First-principles data

- Cu5Sn2 in P4/mmm: WC calculated band gap 0.0 eV
- Al3SeTe2 in C2/m: AM05 calculated band gap 0.0 eV